{"formula": "Zn6S5Se", "sg": "P3m1", "case": "V_Zn^0 center (site 1 of 6), 36-atom cell, from the pure elements", "xc": "optB88-vdW", "remark": "doubtful: it includes the strain energy of another functional's geometry", "defect formation energy [eV]": 4.0}
{"formula": "Li2CuS2", "sg": "P-4m2", "case": "neutral Li vacancy (site 1 of 2), under -1.5% of biaxial strain in the (001) plane (on the ordered crystal's own axes), 30-atom cell, from the pure elements", "xc": "GGA-PBE", "defect formation energy [eV]": 3.0}
{"formula": "Cd5S2SeTe2", "sg": "Cm", "case": "V_Te^0 center (site 1 of 2), 30-atom cell, from the pure elements", "xc": "MACE-MPA-0+D3(BJ) (machine-learned potential)", "defect formation energy [eV]": 2.0}
{"formula": "zinc blende AlN", "case": "V_N^0 center, 32-atom cell, N-rich", "xc": "SevenNet-0 (machine-learned potential)", "defect formation energy [eV]": 5.7}
{"formula": "WMoAl10", "sg": "P312", "case": "Mo_Al^0 center (site 2 of 5), 48-atom cell, from the pure elements", "xc": "GGA-PBE", "remark": "doubtful: it includes the strain energy of another functional's geometry", "defect formation energy [eV]": 0.5}
{"formula": "BiSbSe3", "case": "V_Bi^0 center in a sheet, 20-atom cell, from the pure elements", "xc": "LDA", "remark": "doubtful: it includes the strain energy of another functional's geometry", "defect formation energy [eV]": 3.5}
{"formula": "BeCdZn2S4", "sg": "P3m1", "case": "neutral S interstitial, 32-atom cell, from the pure elements", "xc": "GGA-PBEsol", "defect formation energy [eV]": 1.4}
{"formula": "Au2InGa2", "sg": "P6_3/mmc", "case": "V_In^0 center, 30-atom cell, from the pure elements", "xc": "r²SCAN", "defect formation energy [eV]": 1.6}
{"formula": "InAl5P6", "sg": "P3m1", "case": "V_P^0 center (site 2 of 6), 48-atom cell, from the pure elements", "xc": "PBE+D3(BJ)", "remark": "doubtful: it includes the strain energy of another functional's geometry", "defect formation energy [eV]": 4.1}
{"formula": "GeSb2S4", "sg": "R3m", "case": "V_S^0 center (site 1 of 4), 28-atom cell, from the pure elements", "xc": "rev-vdW-DF2", "defect formation energy [eV]": 1.8}
{"formula": "CuBiSCl2", "sg": "Cmcm", "case": "Bi_S^0 center, 30-atom cell, from the pure elements", "xc": "PBE+D3(BJ)", "defect formation energy [eV]": 2.3}
{"formula": "HfSTe", "sg": "P3m1", "case": "neutral S vacancy, 27-atom cell, from the pure elements", "xc": "PET-OMAD-S (machine-learned potential)", "remark": "doubtful: it includes the strain energy of another functional's geometry", "defect formation energy [eV]": 3.9}